Calculated properties

## InGaZnO4 quenched into the amorphous state at 270 K ps⁻¹, O atom (of a hydroxyl; neighbours Ga at 1.92 Å (which has 4 O), Zn at 2.17 Å (4 O), In at 2.19 Å (6 O); H at 0.989 Å; 0.99 Å from the defect) at interstitial H (charge +1; as a hydroxyl; nearest metals Ga at 2.4 Å, Zn at 2.6 Å, Ga at 2.6 Å, In at 2.7 Å and In at 2.7 Å), smeared by 1 eV, energy axis anchored to the peak position measured for ZnO
LAK with a full core hole on r2SCAN geometries results
remark: such values missed their lab check; a learned potential made the glass
E_onset (O K-edge, σ = 0.25 Mb): 534.04 eV
O K-edge absorption centroid position in the 528–548 eV window: 539.94 eV
location of the 1st of 4 maxima in the O K-edge absorption cross-section: 535.7 eV
absorption peak position E_peak at the O K edge (peak 2 of 4): 537.3 eV
energy of the 3rd of 4 peaks in the O K-edge XAS spectrum: 538.8 eV
O K-edge NEXAFS peak position (4th of 4): 540.0 eV